Calculated properties

Within optB86b-vdW, a bilayer of GaSe-type Ga2SSe (Se-Ga-Ga-S from the bottom) on PtSe2 in AbC AccA stacking (sites lettered from the bottom, anions in capitals, strained to a common lattice) (remark: not checked against measurements) is found to have a vacuum-aligned VBM (upper-side vacuum) of -5.660 eV and a conduction band minimum relative to the top vacuum level of -4.474 eV. an α-In$_2$Se$_3$-like In$_2$S$_3$ homobilayer in AbBcA BaCcB registry (bottom layer tetrahedral side down, top layer tetrahedral side up) (under -4% biaxial strain, stacking listed bottom to top, anions in uppercase) was studied in r²SCAN+rVV10 (remark: not checked against measurements; a layer's own planes slip at some shifts, so it may keep its form only by symmetry), where its energy of the valence band top at the Gamma point measured from the vacuum level above equals -5.405 eV, its fraction of the VBM state localized on layer 1 from the bottom equals 51 %, its fraction of the VBM state localized on layer 2 from the bottom equals 49 %, its Γ-point CB edge position vs. top vacuum level equals -3.924 eV, its layer 1 contribution to the CBM (layers counted from the bottom) equals 50 % and its layer 2 contribution to the CBM (layers counted from the bottom) equals 50 %.